First-principles data

PBEsol run on Hf4GeSi (space group I422), (100) surface, 6.5 Å film finished: calculated electronic band gap = 0.00 eV
PET-MAD-S 1.6 (machine-learned potential) run on NbPdCu4 (space group #216), neutral Pd-site vacancy, 24-atom supercell, referenced to the pure elements finished: E_f = 3.63 eV
BEEF-vdW run on Co3CuAl4 (space group #123), (1 1 0) surface, film thickness 6.0 Å finished: WF = 4.94 eV
HISS run on Ru2Co (space group #164), (0001) surface, film thickness 12.6 Å (remark: doubtful: it includes the strain energy of another functional's geometry) finished: surface formation energy = 2.58 J/m^2
v2-sregTM run on Co2Sb3 (space group #167), (10-11) surface, film thickness 7.9 Å finished: WF = 4.65 eV
MACE-MPA-0 (machine-learned potential) run on Ti2PtAl3 (space group #194) finished: bulk modulus K = 123 GPa
GW (G0W0 from r²SCAN) run on BaLa2PdO5 (space group #127), In dopant on a Pd site, 1/4 substitution (remark: doubtful) finished: calculated maximum gap around the Fermi energy = 1.757 eV
HSE06 run on Ba2PN3 (space group #63) finished: calculated minimum vertical band gap = 2.621 eV
EAM (force field) run on TaW5Au2 (space group #115) finished: bulk modulus K = 301 GPa
r²SCAN+rVV10 run on GeI2 (space group #186), atomically thin sheet, 1 monolayer finished: harmonic mean of the directional hole effective masses = 0.787 m₀
HSE06 run on CaMn4Ge6 (space group #121) finished: magnetization M = 0.95 μB per atom
HSE06 run on orthorhombic CaFeO3, (1 0 0) surface, film thickness 7.9 Å (remark: doubtful) finished: calculated electronic band gap = 0.62 eV
PBEsol run on ordered Sn0.375Ge0.375Si0.25 (space group #25), C dopant on a Si site (next to 2 Ge and 2 Sn), 1/8 substitution finished: calculated energy separation between the highest filled and lowest empty states = 0.000 eV
r2SCAN run on B2 TiRu (space group Pm-3m), W substituting for Ru, 1 in 16 finished: length of lattice vector a = 3.072 Å, mean dopant-site bond length (CN = 8) = 2.662 Å, volume change per atom = 0.515 %
OFR2 run on ordered Hf0.5Zr0.5Zn2 (space group #216), Al dopant on a Zn site, 1/16 substitution (remark: doubtful: it includes the strain energy of another functional's geometry) finished: substitutional energy = -0.55 eV
HISS run on Zr2TiS3Se3, atomically thin sheet finished: calculated maximum gap around the Fermi energy = 1.469 eV, calculated energy separation between the highest filled and lowest empty states = 1.469 eV